{"formula": "polar Pca2₁ phase of ZrO2 with 12.5 cat.% Bi and compensating vacancies on 3.12% of O sites", "case": "at zero stress, single quasirandom Zr28Bi4O62 supercell without domain walls, tensor axes: 1 long axis, 3 along P (P = 0 in fluorite)", "xc": "r2SCAN", "remark": "not checked against measurements", "elastic stiffness constant C11 [GPa]": 257, "elastic stiffness constant C22 [GPa]": 312, "elastic stiffness constant C33 [GPa]": 316, "elastic stiffness constant C23 [GPa]": 109, "elastic stiffness constant C13 [GPa]": 80, "elastic stiffness constant C12 [GPa]": 107}
{"formula": "gas-phase dissociation AsH2(SMe) → AsH2 + SMe", "xc": "ωB97M-V//ωB97X-D3(BJ)", "remark": "not checked against measurements", "bond dissociation energy (BDE) at 0 K [eV]": 2.43}
{"formula": "gas-phase reaction YPhCl2 → YCl2 + Ph", "xc": "a collision-limit estimate on PBE0-D3(BJ)", "remark": "not checked against measurements", "upper-limit estimate of log10(k∞ / s⁻¹) at T = 200 °C": -17.1, "upper-limit estimate of log10(k∞ / s⁻¹) at T = 300 °C": -10.9, "upper-limit estimate of log10(k∞ / s⁻¹) at T = 400 °C": -6.5}
{"formula": "gas-phase oxidative addition Rh(EtCp) + Si2H6 → Rh(EtCp)(SiH3)2", "xc": "PW6B95-D3(BJ)//ωB97X-D3(BJ)", "remark": "the same calculation in ωB97M-V missed its lab check on transition metals' reaction enthalpies; a species has a lower, rearranged form", "enthalpy of reaction at 298 K [kJ mol⁻¹]": -221.1}
{"formula": "heavily doped Ge (Fd-3m) with P substituting for 1.56% of the host atoms (6.8×10²⁰ cm⁻³)", "case": "periodic arrangement of neutral dopant atoms, undoped bulk r2SCAN cell dimensions, without spin-orbit coupling, E_CBM evaluated at L", "xc": "HSE06 on r2SCAN geometries", "remark": "this method missed its lab check; the band edge that is followed isn't the host's outermost in this method", "calculated change in Eg with doping (host-like valence edge to host-like conduction edge) [eV]": -0.046}
{"formula": "the gas-phase reaction GaF2Cl → GaFCl + F", "xc": "a collision-limit estimate on PBE0-D3(BJ)", "remark": "not checked against measurements", "upper-limit estimate of log10(k∞ / s⁻¹) at T = 200 °C": -36.2, "upper-limit estimate of log10(k∞ / s⁻¹) at T = 300 °C": -26.9, "upper-limit estimate of log10(k∞ / s⁻¹) at T = 400 °C": -20.3}
{"formula": "Hf(OMe)4 adsorbed on amorphous SiO2 with 4.1 OH per nm²", "case": "coverage 0.69 per nm², intact", "xc": "r2SCAN+rVV10", "remark": "one small patch, and a learned potential made the glass; the surface is metastable, as it has a lower form", "shortest adsorbate–surface Hf–O distance [Å]": 2.35, "shortest adsorbate–surface O–Si distance [Å]": 1.88, "smallest H-acceptor separation among surface-donated O-H···O hydrogen bonds [Å]": 1.76, "largest change in Hf-O bond length on adsorption [Å]": 0.184, "largest change in C-O bond length on adsorption [Å]": 0.040}
{"formula": "(benzene)(1,3-cyclohexadiene)ruthenium adsorbed on bare monoclinic WO3(001)", "case": "molecularly adsorbed at 0.92 per nm²", "xc": "RPBE-D3//r2SCAN+rVV10", "remark": "not checked against measurements; the gap nearly closes, so it's sensitive to the cell and method", "ΔE_ads (negative means binding) [eV]": -1.25}
{"formula": "the gas-phase ion-pair formation e⁻ + AlHBr2 → AlHBr⁺ + Br⁻ + e⁻", "xc": "PBE0-D3(BJ)//ωB97X-D3(BJ)", "remark": "not checked against measurements", "0 K thermochemical limit for the reaction [eV]": 8.37}
{"formula": "bare Pt(111)", "case": "reaction MoCl5 → MoCl4* + Cl* at a full inhibitor layer of bis(dimethylamino)dimethylsilane (bound by SiMe2(NMe2)2 → SiC6H17N2* + ½ H2; 1.2 per nm²), less one molecule per cell,, 1.67 nm² cell, gas at 10 Pa", "xc": "transition-state theory on optB88-vdW//r2SCAN+rVV10", "remark": "not checked against measurements; with estimated vibrations", "log10(k_rev/s⁻¹) at 400 °C": 11.4}
{"formula": "free-standing monolayer h-BN with a single B vacancy", "case": "periodic sheet model, 71 atoms per supercell", "xc": "r2SCAN+rVV10", "ε_HOMO relative to E_vac [eV]": -6.07, "bottom empty electronic level, measured from the vacuum level [eV]": -4.80}
{"formula": "Heusler GaNi2Ti", "sg": "Fm-3m", "case": "DFT-r2SCAN optimised crystal structure", "xc": "PBEsol + Boltzmann transport with a constant mean free path", "remark": "not checked against measurements; the lattice has imaginary phonons at 295 K in one or more functionals", "Δρ⊥/ρ0 (orbital, averaged over three axes, Bλ = 100 T·nm) [%]": 1.3, "Δρ⊥/ρ0 (orbital, averaged over three axes, Bλ = 1000 T·nm) [%]": 36, "orbital magnetoresistance with field parallel to current (average of three axes, B times mean free path = 100 T nm) [%]": 0.86, "orbital magnetoresistance with field parallel to current (average of three axes, B times mean free path = 1000 T nm) [%]": 13}
{"formula": "initially bare Al(110), after adsorbing 1.1 I per nm²", "case": "removal of one surface atom as Al(g), 0.90 nm² cell", "xc": "RPBE//r2SCAN+rVV10", "remark": "not checked against measurements; an upper bound", "E_removal (easiest site found, any ligands from the surface) [eV]": 3.22}
{"formula": "the gas-phase dissociation Sn(OH)(OiPr) → Sn(OH) + OiPr", "xc": "PBE0-D3(BJ)//ωB97X-D3(BJ)", "remark": "not checked against measurements", "bond dissociation energy (BDE) at 0 K [eV]": 3.44}
{"formula": "underdense amorphous InGaZnO4 of density 5.53 g/cm³", "case": "O atom (bonded to 2 In and 1 Zn; to 3 In without the defect; 2.53 Å from the defect) at interstitial H (charge +1; as a hydroxyl; nearest metals Zn at 2.5 Å, In at 2.6 Å, In at 2.6 Å, In at 2.7 Å and Ga at 2.9 Å)", "xc": "r2SCAN", "remark": "such values missed their lab check; a learned potential made the glass", "NQCC C_Q for ¹⁷O [MHz]": 3.87, "ηQ": 0.73}
{"formula": "perovskite NdInO3", "case": "stress-free, space group Pnma, pseudocubic axes a ≤ b ≤ c, single domain at 0 K and fixed strain", "xc": "PBEsol", "lowest principal static dielectric constant": 18.9, "middle eigenvalue of the static dielectric tensor": 21.9, "maximum static dielectric eigenvalue ε_max": 26.2}